Simulation summary

(10-10)-oriented Pb<sub>6</sub>STe<sub>5</sub> surface in P-3m1, #164, d<sub>slab</sub> = 7.8 Å by optPBE-vdW (remark: doubtful: it includes the strain energy of another functional's geometry) -> specific surface energy 0.44 J/m^2
(11-20)-oriented PbCd<sub>2</sub>STe<sub>2</sub> surface in P3m1, #156, d<sub>slab</sub> = 9.3 Å by DFT (r2SCAN) -> specific surface energy 0.22 J/m^2
(100)-oriented D0a TiCu<sub>3</sub> surface, d<sub>slab</sub> = 8.5 Å by DFT (PBEsol) -> specific surface energy 2.01 J/m^2
(110)-oriented Ti<sub>3</sub>MnPd<sub>4</sub> surface in P4/mmm, #123, d<sub>slab</sub> = 6.5 Å by PET-OMat-S (machine-learned potential) -> specific surface energy 1.70 J/m^2
LaPd2Sb2 in P4/nmm, (100) surface, 9.3 Å film by MACE-MPA-0 (machine-learned potential) -> specific surface energy 0.68 J/m^2
(100)-oriented AuAsTe surface in C2/m, #12, d<sub>slab</sub> = 11.5 Å by PET-OMat-S (machine-learned potential) -> specific surface energy 0.38 J/m^2
(110)-oriented MgPtCuIn surface in F-43m, #216, d<sub>slab</sub> = 9.0 Å by r2SCAN+SOC -> specific surface energy 0.94 J/m^2
(110)-oriented Ba<sub>2</sub>SrSeO<sub>6</sub> surface in Fm-3m, #225, d<sub>slab</sub> = 5.9 Å by r2SCAN+SOC (remark: doubtful: it includes the strain energy of another functional's geometry) -> specific surface energy 1.12 J/m^2
(110)-oriented IrRh<sub>2</sub>Pt surface in P4/mmm, #123, d<sub>slab</sub> = 9.6 Å by hybrid DFT (HSE06) (remark: doubtful: it includes the strain energy of another functional's geometry) -> specific surface energy 2.75 J/m^2
(110)-oriented BaYAgSe<sub>3</sub> surface in Cmcm, #63, d<sub>slab</sub> = 4.0 Å by PET-OMAD-S (machine-learned potential) -> specific surface energy 0.67 J/m^2
(110)-oriented RhPd<sub>8</sub> surface in I4/mmm, #139, d<sub>slab</sub> = 17.4 Å by r2SCAN+SOC (remark: doubtful: it includes the strain energy of another functional's geometry) -> specific surface energy 1.72 J/m^2
(010)-oriented MgZn<sub>2</sub>S<sub>2</sub>Se surface in Imm2, #44, d<sub>slab</sub> = 11.8 Å by hybrid DFT (HSE06) -> specific surface energy 0.47 J/m^2
(110)-oriented IrGaGe<sub>2</sub> surface in Cmcm, #63, d<sub>slab</sub> = 10.7 Å by DFT (PBEsol) -> specific surface energy 1.35 J/m^2
Y4N3 in R-3m, (11-20) surface, 8.6 Å film by r2SCAN+D3(BJ)-ATM (remark: doubtful: it includes the strain energy of another functional's geometry) -> specific surface energy 2.04 J/m^2
Zr2CoGa in P21/m, (110) surface, 9.1 Å film by DFT (PBEsol) -> specific surface energy 2.17 J/m^2
(11-20)-oriented ordered Cd<sub>0.8</sub>Zn<sub>0.2</sub>Se surface in R3m, #160, d<sub>slab</sub> = 8.5 Å by hybrid DFT (HSE06) -> specific surface energy 0.29 J/m^2